Simulation summary

Crystal & Space group & System & Functional & Remark & Result \\
\hline
interstitial H near the interface of Al2O3 on In-terminated InP(001) & - & 1.7 Å into the InP from interface 2, the lower cation-terminated (001) face of InP against Al2O3, bonded to 1 P at charge +1, bonded to 1 P at charge -1 & hybrid DFT (HSE06) & one site in one model; its depth differs with its charge & spin-only total magnetic moment of the supercell, charge state -1 0.00 μB; H–P bond length, the shortest bond of the H atom, in charge state -1 1.424 Å; intrinsic atomic orbital charge, H atom, q = -1 -0.01 e \\
wurtzite AlN & P63mc & Y on Al's site next to Zr on Al's site, charge 0, spin 1/2, about Cs symmetry, nucleus: Zr with 5 N at 2.05 to 2.72 Å, part of the defect and with the most spin & r2SCAN on HSE06 geometries & not checked against measurements; the sign means little, as η is near 1 & ⁹¹Zr nuclear quadrupole coupling constant (NQCC) 11.9 MHz \\
amorphous oxide of In and Ga in the atomic ratio 1:5 & - & In atom (with a share of the trapped electrons; neighbours O at 2.15, 2.17 and 2.23 Å; nearest metal In at 2.86 Å; 3.82 Å from the defect) at interstitial H (charge -1; as a hydroxyl; nearest metals Ga at 2.5 Å, Ga at 2.6 Å, Ga at 2.8 Å, Ga at 3.0 Å and Ga at 3.2 Å) & DFT (r2SCAN) & such values missed their lab check, which had only other elements; a learned potential made the glass; metals trap two of the electrons, and in HSE06 such forms are almost never as stable as charge +1; includes a lasting rearrangement of the glass & indium-115 quadrupolar coupling C_Q -291 MHz; asymmetry parameter η of the electric field gradient tensor 0.85 \\
monoclinic zirconia & No. 14 & nitrogen–hafnium defect pair (N$_{\mathrm{O}}$–Hf$_{\mathrm{Zr}}$), charge 0, spin 1/2, on the O site with 3 Zr at a mean 2.09 Å, about C1 symmetry, nucleus: Zr with 6 O at 2.07 to 2.28 Å and 1 N at 2.12 Å, 2.12 Å from the atom with the most spin & PBEsol on HSE06 geometries & this charge is never the stable one; the isotropic part is numerically unsure by about 3 MHz; the isotropic part lacks core polarization & a$_{iso}$(⁹¹Zr) 11.5 MHz \\
Si(100)-(2×1), with one Cl on each dimer atom & - & one impact of a neutral 25 eV Xe atom, incident along the normal, on a line that passes 1.91 Å from Si 1.2 Å below the top and 0.14 Å from Si 2.5 Å below the top, slab at 0 K, at the moment of the greatest force on the projectile & RPBE on r2SCAN geometries & not checked against measurements; one trajectory, not a mean & system potential energy measured from that of the unperturbed target and the free projectile 10.03 eV \\
the reaction SiH3Cl* → SiH3* + Cl* on Ni/Si-terminated NiSi(111) precovered with 2.6 PF3 per nm² & - & 1.16 nm² cell & harmonic transition-state theory on rev-vdW-DF2 & this method missed its lab check on clean surfaces' barriers; any barrier to entering the layer is left out & log10 of the unblocked reaction probability per gas-surface encounter at 300 °C (no blocking by the layer) -6.0 \\
amorphous oxide with a metal composition of In:Ga:Zn = 10:1:1 & - & O atom (bonded to 4 In; 1.64 Å from the defect) at an O vacancy (charge +2; the missing O was bonded to 4 In; nearest metals In at 2.0 Å, In at 2.2 Å, In at 2.3 Å, In at 2.3 Å and Ga at 3.4 Å) & HSE06 on r2SCAN geometries & such values missed their lab check; a learned potential made the glass & NQCC C_Q for ¹⁷O -2.81 MHz \\
amorphous In-Ga oxide (In:Ga = 1:2) & - & O atom (bonded to 4 Ga; 3.87 Å from the defect) at an O vacancy (charge +2; the missing O was bonded to 3 Ga; nearest metals Ga at 1.9 Å, Ga at 2.2 Å, Ga at 2.6 Å, In at 2.8 Å and Ga at 3.1 Å) & LAK on r2SCAN geometries & such values missed their lab check; a learned potential made the glass; includes a lasting rearrangement of the glass; the sign means little, as η is near 1 & NQCC C_Q for ¹⁷O -2.57 MHz \\
hexagonal niobium nitride & No. 187 & bound C–vacancy pair, with the vacancy on the N site,, C with 6 Nb and 2 N neighbors & DFT (r2SCAN) & - & smallest ħω of the three localized C modes in a rigid host lattice 73 meV; C vibrational energy ħω (middle of three modes, frozen host lattice) 73 meV; highest C vibrational frequency ħω in the rigid-lattice approximation 80 meV \\
the reaction Ni(Me-amd)2* → Ni(CH3NC(CH3)NCH2)(Me-amd)* + H* on Al/Ni-terminated NiAl(110) precovered with 1.8 CH3CH(CH2)CH3 per nm² & - & 1.64 nm² cell, Me-amd: N,N'-dimethylacetamidinate & harmonic transition-state theory on RPBE//rev-vdW-DF2 & may be too fast, as any rise to the separated fragments isn't counted & log10 of the forward rate constant in s⁻¹ at 200 °C -2.0; log10 of the forward rate constant in s⁻¹ at 300 °C 0.6; log10 of the forward rate constant in s⁻¹ at 400 °C 2.4; log10 of the unblocked reaction probability per gas-surface encounter at 300 °C (no blocking by the layer) -14.9 \\
hydroxylated m-HfO$_2$(-111) with 2.3 terminal and 2.3 bridging OH groups per nm² & - & reaction O-H* + FeCp2 → O-Fe(C5H5)* + CpH (first ligand exchange), surface supercell of 1.31 nm² & transition-state theory on ωB97M-V//r2SCAN+rVV10 & r2SCAN+rVV10 missed its lab check on barriers; a spin crossing wasn't calculated; its electronic state is in doubt; the path was followed in a higher electronic state & log10 of the rate coefficient in s⁻¹ for crossing the barrier out of the adsorbed state at 100 °C -12.0; log10 of the rate coefficient in s⁻¹ for crossing the barrier out of the adsorbed state at 200 °C -6.6; log10 of the rate coefficient in s⁻¹ for crossing the barrier out of the adsorbed state at 300 °C -3.1; log10 of the rate coefficient in s⁻¹ for crossing the barrier out of the adsorbed state at 400 °C -0.6 \\
amorphous oxide of Ga and Zn in the atomic ratio 5:1 & - & O atom (of a hydroxyl; neighbours Ga at 1.92 Å (which has 5 O), Ga at 1.94 Å (4 O); H at 0.988 Å; 0.99 Å from the defect) at an O vacancy holding two H (charge +2; as one H on metal and a hydroxyl; the missing O was bonded to 3 Ga; nearest metals Ga at 1.9 Å, Ga at 2.0 Å, Ga at 2.1 Å, Zn at 3.0 Å and Ga at 3.1 Å) & DFT (r2SCAN) & not checked against measurements; a learned potential made the glass; without the cell's charged background, about 0.2 eV higher per unit of positive charge; with the core hole its sign may differ & initial-state oxygen 1s core-electron binding energy minus its mean value in the film without defects 0.56 eV; ΔE$_B$(O 1s, initial state) with respect to the same site in the defect-free cell 1.06 eV \\
interstitial Y in amorphous Ni$_{60}$Nb$_{40}$ & - & initially placed in the largest voids and relaxed, averaged over sites & RPBE on r2SCAN geometries & not checked against measurements; a learned potential made the glass & solution energy relative to bulk Y 1.04 eV; dissolution energy at the saddle point of the lowest-barrier hop, relative to bulk Y 2.80 eV \\
trigonal yttrium oxyfluoride & - & yttrium-site gadolinium (Gd$_{\mathrm{Y}}$) & hybrid DFT (HSE06) & this charge state isn't settled & Gd dopant offset from the lattice site at q = +2 0.08 Å \\
organosilicate glass (SiCOH) with CH3/Si = 1/3 (Si$_{30}$C$_{10}$O$_{55}$H$_{30}$ model) & - & reaction Si-O + HBr → Si-Br + H-O of one molecule with one Si-O bond, a single typical 1.62 Å bond between the attacked Si (bound to 4 O) and the leaving O (bound to 2 Si, bond angle 137°) & r2SCAN+rVV10 & the glass is a bond-switching model & ZPE correction to the energy of the unreacted molecule next to the bond (relative to the free gas and bare glass) 0.05 eV \\
amorphous oxide of In and Zn in the atomic ratio 1:1 & - & In atom (bonded to 6 O; 2.57 Å from the defect) at interstitial H (charge +1; as a hydroxyl; nearest metals Zn at 2.2 Å, In at 2.6 Å, In at 2.7 Å, In at 2.7 Å and In at 2.9 Å) & LAK on r2SCAN geometries & such values missed their lab check, which had only other elements; a learned potential made the glass; the sign means little, as η is near 1 & indium-115 quadrupolar coupling C_Q -221 MHz \\
alpha-alumina & - & lanthanum–lanthanum defect pair (La$_{\mathrm{Al}}$–La$_{\mathrm{Al}}$), charge -1, spin 1/2, about C1 symmetry, nucleus: La with 9 O at 2.17 to 3.02 Å, part of the defect, 3.29 Å from the atom with the most spin & DD-PBE0 on HSE06 geometries & - & Voronoi atomic spin population ρ 0.258 electrons \\
hydroxylated α-cristobalite SiO$_2$(101) (single silanols, 4.9 OH/nm²) & - & band of the Si-O stretch of OH bonded to Si and Ta (mixed with the Si-O stretch of OH bonded to Si; one mode per cell) at the reacting site before the step Ta-O-H* + HfCl4 → Ta-O-HfCl3* + HCl (earlier: TaCl5 binds at O-H and loses Cl as HCl, then H2O replaces the grafted group's Cl with OH, releasing HCl (four times)), simulation cell of 1.6 nm² & rev-vdW-DF2 & - & mean bond distance of the stretching bonds 1.656 Å \\
amorphous oxide of Ga and Zn in the atomic ratio 2:1 & - & Ga atom (bonded to 5 O at 1.89 to 1.96 Å), quenched, defect-free, sample ID 6 & DFT (r2SCAN) & such values missed their lab check; a learned potential made the glass & NQCC C_Q for Ga-71 -8.0 MHz; asymmetry parameter η of the electric field gradient tensor 0.82 \\
GaAlAs$_2$:Te (P-4m2, [Te] = 6.8×10²⁰ cm⁻³, 3.12% of As sites) & - & ordered alloy, periodically repeated neutral dopants, lattice constants fixed at the undoped r2SCAN values, no SOC & LAK on r2SCAN geometries & not checked against measurements & folding-corrected band slope dE/dk at the Fermi surface relative to the undoped band's 1; spectral weight of the unfolded band at the Fermi surface 98 %; Te band character at E$_F$ 2.9 %; contribution of the replaced host atom to the band at the Fermi surface before doping 1.1 % \\
amorphous oxide of In and Ga in the atomic ratio 2:1 & - & O atom (bonded to 2 In and 1 Ga; 3.07 Å from the defect) at interstitial H (charge -1; as a hydroxyl; nearest metals In at 2.5 Å, Ga at 2.7 Å, In at 2.8 Å, In at 2.8 Å and Ga at 2.9 Å) & DFT (r2SCAN) & not checked against measurements; a learned potential made the glass; it may ionize in a larger cell; metals trap two of the electrons, and in HSE06 such forms are almost never as stable as charge +1; includes a lasting rearrangement of the glass; without the cell's charged background, about 0.2 eV higher per unit of positive charge; with the core hole its sign may differ & initial-state oxygen 1s core-electron binding energy minus its mean value in the film without defects -0.87 eV; ΔE$_B$(O 1s, initial state) with respect to the same site in the defect-free cell -0.76 eV \\
a (101) superlattice of rutile TiO2 and SnO2 & - & 1 and 3 cation planes in turn, stress-free, space group Pc, the ideal rutile cell's axes & DFT-PBEsol & the same calculation in PBEsol on the r2SCAN+rVV10 structure missed its lab check & high-frequency dielectric constant along a 4.89; b-axis optical permittivity 4.99; cc component of the high-frequency dielectric tensor ε$_∞$ 5.46 \\
bare wurtzite ZnO(10-10) & - & ordered monolayer of the alcohol C4H10O (R-OH → RO* + H*, R = butyl, H* on a surface anion), packing density 2.98 molecules/nm², 1 per supercell & optB88-vdW on rev-vdW-DF2 geometries & not checked against measurements & ΔE$_{rxn}$ per molecule (vs uncoated surface + gas, negative if favourable) -1.84 eV \\
cubic rhodium & No. 225 & (111) cleavage with Cu replacing Rh atoms at the fracture plane, copper sheet concentration 4.0/nm², equivalent to 1 in every 4 primitive planar cells, neutral supercell, split at an interlayer distance of 2.19 Å & DFT (r2SCAN) & r2SCAN probably overstates the clean faces' magnetism & decohesion energy for complete rigid separation 4.367 J/m^2 \\